Calculated properties

When the RuSc2Sn(110) surface (No. 123) (4.5 Å film) is calculated with HSE03, the density of states within about 0.2 eV of the Fermi level is 0.620 states/eV per atom.